First-principles data

Pm-3n V3Sb(110) on Pnma SrY2O4(001)
functional: r2SCAN+rVV10 with HSE06 band edges
remark: this method failed a lab check: a barrier's change between two metals on one substrate
E$_{c}$ − E$_{F}$ at the interface: 0.71 eV
E$_{F}$ − E$_{v}$ at the interface: 4.59 eV

In(101)/InTaO$_{4}$(010) (wolframite type) interface
functional: r2SCAN+rVV10 with HSE06 band edges
E$_{c}$ − E$_{F}$ at the interface: 1.74 eV

CsCl-type TmTl(100)/cubic MgAl$_{2}$O$_{4}$(100)
functional: r2SCAN+rVV10 with HSE06 band edges
remark: this method failed a lab check: a barrier's change between two metals on one substrate; 4f levels left out
E$_{c}$ − E$_{F}$ at the interface: 2.41 eV
E$_{F}$ − E$_{v}$ at the interface: 4.86 eV

Si→Te substitution at the MoSi$_{2}$(110)/Si(001) junction interface, incorporated dose: 1.12x10^14 at/cm2
functional: DFT (r2SCAN)
remark: an idealized interface; this method failed its lab check
Schottky barrier height for electrons, φ$_{Bn}$: 0.24 eV
hole barrier height: 0.54 eV